crystal	case	functional	remark	result
low-density non-crystalline InGaZnO4 (mass density 4.75 g/cm³)	O atom (bonded to 2 In and 1 Zn; 3.23 Å from the defect) at an O vacancy (charge +2; the missing O was bonded to 3 In; nearest metals In at 2.3 Å, In at 2.5 Å, In at 2.7 Å, Ga at 3.2 Å and Ga at 3.6 Å)	r²SCAN	such values missed their lab check; a learned potential made the glass	quadrupole coupling C_Q of ¹⁷O 5.85 MHz; field-gradient asymmetry η 0.52
a-InGaZnO (In:Ga:Zn = 2:1:1)	O atom (bonded to 2 In and 2 Zn; 2.61 Å from the defect) at an O vacancy holding two H (charge 0; as two H on metals; the missing O was bonded to 1 In, 1 Ga and 2 Zn; nearest metals In at 1.9 Å, Ga at 2.0 Å, Zn at 2.1 Å, Zn at 2.2 Å and Zn at 3.6 Å)	HSE06 on r2SCAN geometries	such values missed their lab check; a learned potential made the glass	quadrupole coupling C_Q of ¹⁷O -2.61 MHz